Relaxed structures from a DFT study of interstitial F in Mg3CdTe4 (P-43m)

They can include metastable forms and reference structures, such as a clean host or a free molecule. Learned potentials proposed many of the starting structures, and made any amorphous part.

A periodic cell (Cd6FMg18Te24, charge -1), relaxed in HSE06:
49
Lattice="6.4584 -6.4584 6.4584 6.4584 -6.4584 -6.4584 6.4584 12.9167 0" pbc="T T T"
Te 7.834 -4.889 -4.866
Te 11.293 -1.4 -4.859
Te 11.189 4.765 -4.871
Te 8.061 1.632 -4.807
Mg 10 -6.039 -3.539
Mg 9.654 6.457 -3.28
Mg 6.374 -3.254 -3.213
Mg 9.694 0.082 -3.196
Mg 12.942 3.32 -3.222
Te 8.219 -7.947 -1.806
Te 14.379 -1.8 -1.825
Te 8.165 -1.727 -1.705
Te 4.854 1.551 -1.655
Te 17.641 1.597 -1.684
Te 11.315 1.696 -1.618
Te 8.073 4.824 -1.649
Te 11.225 8.057 -1.62
Te 11.347 -4.912 -1.384
Cd 6.523 -6.506 -0.099
Mg 16.015 -3.23 -0.086
Cd 6.531 -0.102 -0.071
Cd 12.936 -0.099 -0.115
Mg 16.068 3.274 -0.091
Cd 6.483 6.567 -0.086
Mg 3.227 -3.217 0.015
Mg 9.668 3.226 0.017
Cd 13.045 -6.654 0.05
Mg 9.689 -3.265 0.065
Mg 3.531 2.896 0.425
Te 14.517 1.605 1.544
Te 11.217 -8.137 1.638
Te 8.033 -4.84 1.646
Te 4.888 -1.673 1.619
Te 11.27 -1.607 1.64
Te 8.112 1.551 1.605
Te 11.283 4.856 1.584
Te 8.074 8.13 1.631
F 4.596 1.855 1.859
Mg 6.019 2.898 2.911
Mg 12.883 3.204 3.146
Mg 9.649 -6.466 3.214
Mg 12.869 -3.234 3.224
Mg 9.582 6.383 3.209
Mg 6.474 -3.232 3.314
Mg 9.615 -0.085 3.298
Te 11.231 1.664 4.764
Te 14.516 4.779 4.793
Te 8.243 -1.847 4.966
Cd 12.785 6.374 6.367

A periodic cell (Cd6FMg18Te24, net moment 1 μB), relaxed in HSE06 with forces of up to 0.19 eV/Å left:
49
Lattice="6.4584 -6.4584 6.4584 6.4584 -6.4584 -6.4584 6.4584 12.9167 0" pbc="T T T"
Te 7.746 -4.943 -4.859
Te 11.333 -1.386 -4.852
Te 11.134 4.761 -4.881
Te 8.076 1.633 -4.793
Mg 10.111 -6.067 -3.518
Mg 12.898 3.311 -3.266
Mg 9.615 6.482 -3.3
Mg 6.324 -3.195 -3.168
Mg 9.723 0.093 -3.197
Te 8.166 -7.833 -1.919
Te 14.368 -1.804 -1.83
Te 8.205 -1.742 -1.727
Te 17.606 1.605 -1.708
Te 4.889 1.521 -1.646
Te 11.316 1.712 -1.608
Te 8.087 4.821 -1.649
Te 11.193 8.073 -1.63
Te 11.385 -4.913 -1.366
Mg 9.599 -9.591 -0.154
Cd 6.481 -6.462 -0.088
Mg 15.991 -3.248 -0.112
Cd 6.604 -0.11 -0.068
Cd 12.937 -0.092 -0.117
Cd 6.514 6.577 -0.099
Mg 3.22 -3.201 0.032
Mg 9.655 3.212 0.042
Cd 13.059 -6.643 0.098
Mg 9.712 -3.264 0.071
Mg 3.645 2.909 0.415
Te 14.521 1.654 1.496
Te 11.191 -8.134 1.618
Te 8.053 -4.847 1.639
Te 4.934 -1.683 1.612
Te 11.286 4.859 1.576
Te 8.08 8.143 1.639
Te 11.277 -1.611 1.655
Te 8.134 1.515 1.662
F 4.588 1.873 1.887
Mg 6.047 2.912 2.928
Mg 12.876 3.194 3.134
Mg 9.647 -6.464 3.231
Mg 12.882 -3.232 3.232
Mg 9.561 6.36 3.189
Mg 6.482 -3.277 3.308
Mg 9.645 -0.14 3.359
Te 11.236 1.656 4.772
Te 14.512 4.771 4.789
Te 8.226 -1.954 5.071
Cd 12.69 6.295 6.293

A periodic cell (Cd6FMg18Te24, charge +3), relaxed in HSE06:
49
Lattice="6.4584 -6.4584 6.4584 6.4584 -6.4584 -6.4584 6.4584 12.9167 0" pbc="T T T"
Te 8.015 1.541 -4.799
Te 11.409 -1.509 -4.575
Te 11.141 4.683 -4.595
F 8.058 -4.852 -3.611
Mg 9.375 -6.129 -3.108
Mg 6.754 -3.566 -3.103
Mg 13.044 -3.226 -3.089
Mg 9.636 0.073 -3.105
Mg 12.984 3.167 -3.115
Mg 9.553 6.463 -3.094
Te 8.144 -8.106 -1.598
Te 11.331 -4.833 -1.615
Te 8.036 -1.608 -1.602
Te 1.69 -1.477 -1.601
Te 4.682 1.542 -1.591
Te 11.287 1.645 -1.554
Te 11.236 8.091 -1.613
Te 14.629 -1.557 -1.531
Te 7.989 4.748 -1.532
Mg 3.932 3.903 -0.318
Cd 18.808 -0.517 -0.174
Mg 9.749 -3.158 -0.068
Cd 12.819 6.351 -0.072
Mg 9.705 -9.647 0.105
Cd 12.746 -6.52 0.118
Mg 16.064 -3.298 0.076
Mg 3.334 -3.154 0.065
Cd 12.925 0.038 0.065
Mg 9.681 3.203 0.066
Cd 6.546 6.53 0.124
Cd 6.451 -0.128 0.177
Te 8.08 -4.833 1.376
Te 11.273 -1.625 1.657
Te 8.064 1.607 1.688
Te 14.556 1.666 1.704
Te 11.268 4.814 1.684
Te 8.181 8.178 1.669
Te 11.448 -8.323 1.785
Te 4.623 -1.445 1.801
Mg 9.675 -6.502 2.888
Mg 6.446 -3.223 2.915
Mg 12.93 -3.193 3.15
Mg 9.752 0.045 3.201
Mg 12.849 3.199 3.242
Mg 9.701 6.461 3.22
Te 4.969 -4.745 4.857
Te 8.034 -1.777 4.87
Te 11.28 1.607 4.931
Te 8.181 -4.786 5.266

A periodic cell (Cd6FMg18Te24, charge +2, net moment 1 μB), relaxed in HSE06 with forces of up to 0.12 eV/Å left:
49
Lattice="6.4584 -6.4584 6.4584 6.4584 -6.4584 -6.4584 6.4584 12.9167 0" pbc="T T T"
Te 8.107 -4.93 -4.773
Te 11.264 -1.584 -4.848
Te 11.32 4.961 -4.816
Mg 9.885 6.914 -3.521
Mg 9.591 0.053 -3.366
Mg 6.565 -3.234 -3.188
Mg 13.031 3.441 -3.247
Mg 9.701 -6.531 -3.13
Mg 6.469 3.226 -2.962
Te 14.716 -1.774 -1.895
Te 11.146 1.864 -1.852
Te 8.12 5.19 -1.826
Te 4.939 -4.787 -1.564
Te 11.322 -4.796 -1.647
Te 8.16 -1.553 -1.637
Te 4.765 1.625 -1.548
Te 8.266 -8.254 -1.423
Cd 13.006 0.087 -1.015
Mg 9.712 -3.203 -0.108
Cd 6.68 -6.399 -0.033
Mg 3.274 -3.215 0.002
Cd 6.436 -0.039 0.002
Mg 9.665 3.429 -0.049
Cd 12.85 -6.435 0.052
Mg 3.171 3.207 0.083
Cd 6.449 6.552 0.06
Mg 16.052 -3.075 0.209
Mg 9.894 -9.89 0.297
Te 8.114 1.698 1.498
Te 11.387 4.873 1.533
Te 8.207 -4.703 1.671
Te 14.395 -4.697 1.683
Te 4.83 -1.625 1.66
F 15.776 1.804 1.672
Te 8.103 8.162 1.664
Te 11.36 -8.071 1.75
Te 13.112 0.382 1.847
Te 11.129 -1.508 2.037
Mg 6.406 3.177 3.081
Mg 9.813 6.528 3.117
Mg 9.689 -6.463 3.24
Mg 6.44 -3.21 3.253
Mg 12.575 3.216 3.382
Mg 9.387 0.217 3.481
Te 14.551 4.673 4.701
Te 4.869 -4.861 4.844
Te 8.009 -1.643 4.931
Te 11.083 1.699 5.07
Cd 6.572 -6.52 6.355

A periodic cell (Cd6FMg18Te24, charge +1), relaxed in DD-RSH-CAM with forces of up to 0.26 eV/Å left:
49
Lattice="6.4584 -6.4584 6.4584 6.4584 -6.4584 -6.4584 6.4584 12.9167 0" pbc="T T T"
F 9.425 -4.609 -4.775
Te 8.246 1.764 -4.793
Te 11.407 -1.589 -4.694
Te 6.821 -5.859 -4.647
Te 11.377 5.068 -4.385
Mg 9.662 -6.063 -3.514
Mg 9.719 0.005 -3.196
Mg 6.489 3.258 -3.21
Mg 6.182 -3.325 -3.122
Mg 13.017 -3.254 -3.149
Mg 13.04 3.292 -2.895
Mg 9.523 6.64 -2.947
Te 8.118 -1.792 -1.754
Te 8.275 -7.871 -1.601
Te 11.343 -4.824 -1.599
Te 14.637 -1.567 -1.608
Te 4.9 1.629 -1.62
Te 11.27 1.649 -1.55
Te 8.069 4.805 -1.525
Te 11.152 8.162 -1.342
Cd 6.579 -0.065 -0.097
Cd 13.094 -6.394 -0.012
Mg 9.748 -3.228 0.016
Mg 16.264 -3.108 -0.016
Cd 12.93 -0.01 0.034
Cd 6.436 6.502 0.036
Mg 9.715 -9.551 0.064
Cd 6.526 -6.424 0.072
Mg 9.678 3.202 0.109
Mg 3.167 -3.064 0.22
Mg 3.485 3.05 0.313
Te 11.406 -8.03 1.627
Te 14.607 1.657 1.616
Te 8.109 -4.725 1.708
Te 11.3 -1.621 1.68
Te 4.848 -1.448 1.665
Te 8.126 1.538 1.702
Te 11.279 4.865 1.656
Te 7.951 8.234 1.691
Mg 12.899 3.195 3.145
Mg 9.589 6.519 3.099
Mg 9.795 -6.385 3.163
Mg 6.519 -3.01 3.23
Mg 9.697 -0.078 3.356
Te 8.218 -8.17 4.644
Te 4.625 -4.569 4.561
Te 11.304 1.681 4.838
Te 8.256 -1.799 5.06
Cd 6.516 -6.245 5.513

A periodic cell (Cd6FMg18Te24, net moment 1 μB), relaxed in DD-RSH-CAM with forces of up to 0.37 eV/Å left:
49
Lattice="6.4584 -6.4584 6.4584 6.4584 -6.4584 -6.4584 6.4584 12.9167 0" pbc="T T T"
Te 8.097 -4.907 -4.807
Te 11.245 -1.627 -4.798
Te 8.136 1.562 -4.825
Te 11.282 4.775 -4.792
Mg 6.442 -3.281 -3.288
Mg 9.7 6.476 -3.276
Mg 9.758 -6.456 -3.197
Mg 6.525 3.131 -3.23
Mg 9.715 0.016 -3.149
Mg 12.815 3.18 -3.098
Te 11.466 -4.75 -1.813
Te 8.114 -8.104 -1.66
Te 8.141 -1.763 -1.697
Te 8.026 4.907 -1.731
Te 1.67 -1.664 -1.616
Te 14.539 -1.593 -1.56
Te 4.863 1.588 -1.594
Te 17.751 1.606 -1.615
Te 11.267 8.092 -1.636
Te 11.052 1.746 -1.391
Cd 12.903 -6.431 -0.063
Mg 9.809 -3.314 -0.087
Cd 6.321 -0.337 -0.14
Mg 9.707 -9.676 -0.019
Cd 6.548 -6.404 -0.042
Mg 16.115 -3.223 0.021
Cd 12.866 0.06 0.016
Cd 6.385 6.453 -0.007
Mg 9.591 9.57 0.04
Cd 6.448 12.855 0.005
Mg 3.254 3.153 0.08
Mg 9.507 3.632 0.215
Te 11.301 -8.083 1.61
Te 8.194 -4.813 1.617
Te 11.371 -1.756 1.611
Te 14.569 1.663 1.615
F 8.205 3.869 1.563
Te 4.747 -1.794 1.682
Te 11.427 4.943 1.689
Te 7.988 8.043 1.72
Te 7.814 0.866 1.97
Mg 6.873 3.39 2.853
Mg 9.714 -6.485 3.241
Mg 6.491 -3.315 3.228
Mg 12.957 3.236 3.228
Mg 9.676 6.425 3.256
Mg 9.905 -0.276 3.386
Te 11.254 1.676 4.793
Te 8.096 -1.748 4.884

A periodic cell (Cd6FMg18Te24, charge -1), relaxed in DD-RSH-CAM with forces of up to 0.19 eV/Å left:
49
Lattice="6.4584 -6.4584 6.4584 6.4584 -6.4584 -6.4584 6.4584 12.9167 0" pbc="T T T"
Te 7.84 -4.884 -4.859
Te 11.288 -1.405 -4.854
Te 11.185 4.763 -4.867
Te 8.064 1.636 -4.804
Mg 10.005 -6.036 -3.544
Mg 9.653 6.457 -3.279
Mg 6.375 -3.253 -3.212
Mg 9.694 0.082 -3.196
Mg 12.942 3.32 -3.223
Te 8.223 -7.951 -1.811
Te 14.383 -1.805 -1.829
Te 8.167 -1.727 -1.707
Te 4.85 1.556 -1.658
Te 17.638 1.6 -1.689
Te 8.077 4.818 -1.653
Te 11.311 1.699 -1.622
Te 11.22 8.062 -1.626
Te 11.342 -4.906 -1.389
Cd 6.523 -6.505 -0.1
Mg 16.015 -3.231 -0.086
Cd 6.529 -0.099 -0.069
Cd 12.934 -0.099 -0.115
Mg 16.069 3.274 -0.092
Cd 6.482 6.564 -0.085
Cd 13.043 -6.653 0.05
Mg 3.228 -3.217 0.016
Mg 9.667 3.225 0.018
Mg 9.688 -3.264 0.065
Mg 3.536 2.891 0.429
Te 14.521 1.61 1.548
Te 11.212 -8.141 1.643
Te 4.885 -1.676 1.623
Te 11.266 -1.613 1.644
Te 8.114 1.555 1.608
Te 11.28 4.852 1.589
Te 8.077 8.134 1.634
Te 8.038 -4.837 1.652
F 4.597 1.854 1.858
Mg 6.016 2.894 2.906
Mg 12.882 3.203 3.147
Mg 9.65 -6.466 3.215
Mg 12.869 -3.235 3.224
Mg 9.581 6.383 3.209
Mg 6.474 -3.232 3.314
Mg 9.615 -0.085 3.297
Te 11.227 1.666 4.761
Te 14.521 4.775 4.788
Te 8.247 -1.849 4.962
Cd 12.787 6.374 6.367

A periodic cell (Cd6FMg18Te24, net moment 1 μB), relaxed in DD-RSH-CAM with forces of up to 0.17 eV/Å left:
49
Lattice="6.4584 -6.4584 6.4584 6.4584 -6.4584 -6.4584 6.4584 12.9167 0" pbc="T T T"
Te 11.136 4.774 -4.87
Te 7.752 -4.946 -4.822
Te 11.32 -1.407 -4.845
Te 8.09 1.637 -4.799
Mg 10.153 -6.046 -3.553
Mg 12.893 3.312 -3.27
Mg 9.611 6.49 -3.299
Mg 6.321 -3.189 -3.164
Mg 9.716 0.083 -3.198
Te 8.151 -7.822 -1.941
Te 14.368 -1.804 -1.829
Te 8.198 -1.746 -1.72
Te 4.886 1.518 -1.654
Te 17.607 1.626 -1.713
Te 8.097 4.818 -1.651
Te 11.314 1.705 -1.618
Te 11.189 8.083 -1.637
Te 11.374 -4.91 -1.379
Mg 9.598 -9.584 -0.155
Cd 6.473 -6.457 -0.089
Mg 16.002 -3.237 -0.113
Cd 6.596 -0.116 -0.063
Cd 12.933 -0.093 -0.106
Cd 6.504 6.561 -0.092
Mg 3.208 -3.201 0.027
Mg 9.668 3.213 0.039
Cd 13.059 -6.64 0.088
Mg 9.705 -3.269 0.072
Mg 3.666 2.872 0.437
Te 14.523 1.667 1.501
Te 11.189 -8.132 1.616
Te 8.056 -4.847 1.648
Te 4.921 -1.699 1.617
Te 11.276 4.863 1.595
Te 8.076 8.145 1.639
Te 11.275 -1.628 1.66
Te 8.139 1.518 1.658
F 4.597 1.864 1.877
Mg 6.048 2.894 2.917
Mg 12.874 3.2 3.139
Mg 9.648 -6.469 3.226
Mg 12.895 -3.239 3.234
Mg 9.553 6.373 3.202
Mg 6.492 -3.272 3.312
Mg 9.647 -0.143 3.353
Te 11.231 1.652 4.767
Te 14.509 4.781 4.784
Te 8.226 -1.96 5.075
Cd 12.696 6.313 6.293

A periodic cell (Cd6FMg18Te24, charge +3), relaxed in DD-RSH-CAM with forces of up to 0.20 eV/Å left:
49
Lattice="6.4584 -6.4584 6.4584 6.4584 -6.4584 -6.4584 6.4584 12.9167 0" pbc="T T T"
Te 8.016 1.542 -4.795
Te 11.408 -1.51 -4.574
Te 11.135 4.677 -4.588
F 8.055 -4.856 -3.599
Mg 9.365 -6.122 -3.105
Mg 6.76 -3.577 -3.101
Mg 13.043 -3.225 -3.089
Mg 9.637 0.072 -3.105
Mg 12.982 3.169 -3.112
Mg 9.554 6.463 -3.094
Te 8.147 -8.108 -1.6
Te 11.325 -4.828 -1.621
Te 8.041 -1.614 -1.608
Te 1.694 -1.469 -1.604
Te 4.665 1.549 -1.598
Te 11.282 1.648 -1.557
Te 11.233 8.096 -1.615
Te 14.635 -1.563 -1.535
Te 7.991 4.744 -1.535
Mg 3.93 3.902 -0.309
Cd 18.803 -0.521 -0.172
Mg 9.749 -3.157 -0.07
Cd 12.818 6.35 -0.07
Mg 9.708 -9.649 0.102
Cd 12.747 -6.523 0.114
Mg 16.064 -3.3 0.079
Mg 3.332 -3.15 0.063
Cd 12.927 0.037 0.064
Mg 9.681 3.203 0.066
Cd 6.552 6.537 0.126
Cd 6.449 -0.127 0.173
Te 8.085 -4.828 1.379
Te 11.268 -1.63 1.661
Te 8.067 1.61 1.691
Te 14.561 1.671 1.708
Te 11.262 4.81 1.693
Te 8.19 8.187 1.678
Te 11.447 -8.331 1.788
Te 4.616 -1.445 1.804
Mg 9.674 -6.51 2.881
Mg 6.438 -3.224 2.91
Mg 12.933 -3.19 3.147
Mg 9.756 0.048 3.197
Mg 12.853 3.201 3.243
Mg 9.704 6.464 3.223
Te 4.975 -4.741 4.855
Te 8.044 -1.793 4.863
Te 11.276 1.612 4.928
Te 8.186 -4.783 5.261

A periodic cell (Cd6FMg18Te24, charge +2, net moment 1 μB), relaxed in DD-RSH-CAM:
49
Lattice="6.4584 -6.4584 6.4584 6.4584 -6.4584 -6.4584 6.4584 12.9167 0" pbc="T T T"
Te 8.12 -4.909 -4.76
Te 11.271 -1.571 -4.849
Te 11.351 4.942 -4.823
Mg 9.955 6.929 -3.553
Mg 9.604 0.071 -3.364
Mg 6.572 -3.21 -3.183
Mg 13.024 3.415 -3.229
Mg 9.695 -6.544 -3.126
Mg 6.444 3.246 -2.991
Te 14.715 -1.764 -1.866
Te 8.139 5.201 -1.869
Te 11.141 1.859 -1.848
Te 11.317 -4.798 -1.659
Te 4.952 -4.776 -1.566
Te 8.162 -1.536 -1.641
Te 4.759 1.641 -1.552
Te 14.734 4.635 -1.415
Cd 12.991 0.08 -0.94
Mg 9.7 -3.21 -0.13
Cd 0.145 -0.049 -0.102
Mg 9.664 3.404 -0.054
Cd 6.687 -6.412 -0.027
Mg 3.265 -3.233 0.005
Cd 6.424 -0.028 0.009
Cd 6.455 6.549 0.021
Cd 12.843 -6.444 0.052
Mg 3.18 3.224 0.085
Mg 16.04 -3.078 0.229
Mg 16.349 2.977 0.308
Te 8.1 1.72 1.505
Te 11.362 4.877 1.528
F 15.835 1.734 1.631
Te 11.34 -8.092 1.743
Te 8.215 -4.698 1.674
Te 14.382 -4.699 1.694
Te 4.818 -1.636 1.658
Te 8.097 8.154 1.662
Te 13.081 0.37 1.892
Te 11.104 -1.519 2.007
Mg 6.408 3.203 3.099
Mg 9.796 6.526 3.12
Mg 9.703 -6.457 3.238
Mg 6.445 -3.203 3.252
Mg 12.529 3.295 3.439
Mg 9.388 0.217 3.454
Te 14.573 4.67 4.691
Te 4.877 -4.867 4.832
Te 8.015 -1.641 4.922
Te 11.056 1.705 5.067

A periodic cell (Cd6FMg18Te24, charge -1), relaxed in DD-RSH-CAM with forces of up to 0.20 eV/Å left:
49
Lattice="6.4584 -6.4584 6.4584 6.4584 -6.4584 -6.4584 6.4584 12.9167 0" pbc="T T T"
Te 8.095 -4.852 -4.87
Te 11.261 -1.554 -4.85
Te 8.109 1.613 -4.815
Te 11.337 4.837 -4.807
Mg 6.492 -3.203 -3.311
Mg 9.794 -6.382 -3.249
Mg 9.76 0.086 -3.161
Mg 6.506 3.235 -3.234
Mg 9.725 6.466 -3.243
Mg 12.901 3.232 -3.144
Te 11.45 -4.653 -1.828
Te 8.196 -8.058 -1.689
Te 4.855 -4.775 -1.67
Te 8.148 -1.666 -1.697
Te 4.84 1.64 -1.652
Te 8.067 4.903 -1.658
Te 1.697 -1.603 -1.626
Te 11.128 1.849 -1.496
Te 14.491 -1.552 -1.39
Mg 9.764 -9.733 -0.092
Cd 6.588 -6.375 -0.091
Cd 12.899 -6.359 -0.115
Mg 9.818 -3.227 -0.086
Cd 6.436 -0.106 -0.085
Cd 6.388 6.557 -0.069
Cd 12.791 0.194 0.05
Mg 3.249 3.233 0.018
Mg 9.689 9.675 0.016
Mg 16.145 -3.195 0.065
Mg 9.381 3.567 0.429
Te 11.312 -8.068 1.548
Te 8.189 -4.763 1.591
Te 4.839 -1.675 1.635
Te 8.087 1.405 1.605
Te 14.621 1.682 1.643
Te 11.536 4.884 1.599
Te 8.032 8.134 1.623
Te 11.311 -1.636 1.655
F 8.32 4.604 1.858
Mg 6.9 3.564 2.906
Mg 9.37 6.037 2.914
Mg 9.722 -6.456 3.179
Mg 6.433 -3.32 3.235
Mg 13 3.252 3.246
Mg 9.681 -0.081 3.262
Te 11.153 7.951 4.647
Te 8.065 -1.699 4.835
Te 11.208 1.727 4.751
Cd 12.853 6.504 6.359
